Computed values

Calculations on the LaInO3(100) (orthorhombic perovskite type)/Cu(111) interface with r²SCAN+rVV10 (remark: this method failed a lab check: a work of adhesion's change between two substrates) yield a work of separation of 1.33 J/m², a min(W_sep, 2γ_metal) of 1.33 J/m² and an equilibrium wetting angle θeq of 106 °.
With r²SCAN+rVV10, we obtain for a P4_2/mnm TaO2(100)/P2_1/c Mg3P2O8(011) junction (remark: this method failed a lab check: work of separation) a work of separation of 1.26 J/m².
Calculations on a F-43m SiGe(110)/I4/mcm AgAuF4(110) junction with r²SCAN+rVV10 yield a work of separation of 2.50 J/m², a minimum interfacial distance of 1.62 Å and an interface dipole potential step ΔV of -0.86 eV.
With r²SCAN+rVV10, we obtain for an I4_1/a BaWO4(001)/Pm-3m LaAlO3(110) junction a work of separation of 0.89 J/m², a minimum interfacial distance of 1.96 Å and an interface dipole potential step ΔV of -1.31 eV.
With r²SCAN+rVV10, we obtain for P-3m1 Ta2C(0001) on Fm-3m Cu(111) a work of separation of 4.50 J/m², a minimum interfacial distance of 2.50 Å and a CPD of 0.13 eV.
Calculations on the VN(001) (rock salt type)/Ce(001) interface with r²SCAN+rVV10 (remark: this method failed its lab check) yield a work of separation of 2.65 J/m², a min(W_sep, 2γ_metal) of 2.65 J/m² and an equilibrium wetting angle θeq of 36 °.
Calculations on a P4_2/mnm GeO2(100)/I4_1/amd Mg2NF(001) junction with r²SCAN+rVV10 yield a work of separation of 1.12 J/m², a minimum interfacial distance of 1.88 Å and an interface dipole potential step ΔV of 2.56 eV.
With r²SCAN+rVV10, we obtain for the BaO-ended BaTiO3(001) (cubic perovskite type)/V(110) interface (remark: the interface didn't stay intact; this method failed a lab check: a work of adhesion's change between two substrates) a work of separation of 1.15 J/m², a min(W_sep, 2γ_metal) of 1.15 J/m² and an equilibrium wetting angle θeq of 127 °.
Calculations on a Pnma LaCrO3(100)/F-43m ZnSe(110) junction with r²SCAN+rVV10 yield a work of separation of 1.25 J/m², a minimum interfacial distance of 1.98 Å and an interface dipole potential step ΔV of -1.50 eV.
With r²SCAN+rVV10, we obtain for Pm-3m ScAl3(110) on F-43m BAs(110) (remark: this method failed a lab check: work of separation) a work of separation of 1.87 J/m².
Calculations on Fm-3m Li2O(111) on R-3m Bi2GeTe4(0001) with r²SCAN+rVV10 yield a work of separation of 0.29 J/m², a minimum interfacial distance of 2.95 Å and an interface dipole potential step ΔV of -0.62 eV.
Calculations on a Fm-3m YP(100)/Pm-3m SrHg(100) junction with r²SCAN+rVV10 yield a work of separation of 1.21 J/m², a minimum interfacial distance of 3.01 Å and a CPD of 1.03 eV.